| Formula | Symmetry | Functional | Computed band gap [eV] |
|---|---|---|---|
| YAuSe2 (yttrium gold selenide) | R-3m, No. 166 | WC | 1.24 |